crystal & system & functional & remark & log10 of the ratio of the uptake rate on W(110) to that on SiO₂ at 150 °C \\
\hline
pair of bare W(110) and, as its reference, amorphous SiO₂ with 4.1 OH/nm² & initial uptake of tricarbonyl(trimethylenemethane)ruthenium after the inhibitor 3-hexyne (100 Pa; a layer with a one-molecule gap in each cell wherever it stays), precursor at 10 Pa & transition-state theory on optB88-vdW//r²SCAN+rVV10 (no better than guessing on published processes) & r2SCAN+rVV10 missed its lab check on sticking probabilities; first steps on ideal surfaces, not a film's selectivity; one patch of a glass that a learned potential made; the reference surface relaxed to a lower form; the slab has a lower form; this approach missed its lab check on selectivity; uptake on W(110) is rough & -0.4 \\